Calculations on tetragonal Li4MoO4 (I4/m) with PET-OMat-S (machine-learned potential) yield a shear modulus (Hill average) of 33.84 GPa, a Young's modulus (Hill average) of 88.11 GPa, an elastic constant C11 of 122.1 GPa, an elastic constant C12 of 65.19 GPa, an elastic constant C13 of 53.67 GPa and an elastic constant C33 of 90.15 GPa.

With AM05, we obtain for a free-standing 2D crystal of Se4TiZr a work function of 5.29 eV.

Calculations on cubic CuSe (Fm-3m) with TPSS yield a density of states within about 0.2 eV of the Fermi level of 0.509 states/eV per atom and a mean Fermi velocity of 8.346 10⁵ m/s.

Calculations on tetragonal CHf2N2Ti (I4mm) (under biaxial strain of +1% in the (001) plane) with DFT-PBEsol yield a volume of 11.2 Å³ per atom.

With Stillinger-Weber (force field), we obtain for Hg2STe (P63mc) a lowest optical phonon at the zone centre (negative if imaginary) of 27.86 cm⁻¹.

With MACE-MPA-0 (machine-learned potential), we obtain for trigonal GeSi (P3m1) (under biaxial strain of +3% in the (0001) plane) an energy relative to the unstrained cell of 20.19 meV/atom and a mean in-plane stress, positive in tension of 4.651 GPa.

With PBE+D3(BJ), we obtain for trigonal Se3Sn2Te3Zr (P3m1) a volume of 27.4 Å³ per atom.

With DFT-PBE, we obtain for monoclinic HfO4V (P2_1) a density of states within about 0.4 eV of the Fermi level of 0.398 states/eV per atom and a spin polarisation near the Fermi level of 97.80 %.

With DFT-PBE, we obtain for cubic BiLi3 (Fm-3m) a volume of 19.5 Å³ per atom.

With PET-OMAD-S+D3(BJ) (machine-learned potential), we obtain for trigonal Al4SSe3 (P3m1) (under biaxial strain of -1.5% in the (0001) plane, other dimensions fixed) a lowest optical phonon at the zone centre (negative if imaginary) of 32.73 cm⁻¹.

With DFT-PBE, we obtain for CrWN2 (Pmm2) (remark: doubtful) a lattice constant a of 2.763 Å, a lattice constant b of 2.797 Å, a lattice constant c of 4.817 Å, a density of 11.77 g/cm³, a mean distance to the nearest neighbour of 2.111 Å and a shortest distance from N to its first shell of neighbours of 2.095 Å.

Calculations on monoclinic C2Lu2O7 (C2/m) with optB88-vdW (remark: doubtful) yield a hole mass (harmonic mean over directions) of 2.041 m_e.

With DFT-PBEsol, we obtain for monoclinic InN6Sc5 (P2/m) a volume of 11.4 Å³ per atom.

With PET-OMat-S (machine-learned potential), we obtain for cubic GdN (Fm-3m) (under biaxial strain of -4.5% in the (001) plane, other dimensions fixed) an energy relative to the unstrained cell of 81.90 meV/atom and a mean in-plane stress, positive in tension of -21.39 GPa.

Calculations on SnSi3O8 (C2) with r2SCAN+rVV10 (remark: doubtful) yield a hole mass (harmonic mean over directions) of 4.180 m_e.

With DFT-PBEsol, we obtain for trigonal CoCuSn2 (P-3m1) (under biaxial strain of -2.4% in the (11-20) plane) (remark: doubtful) a strain normal to the (11-20) plane of 2.618 %.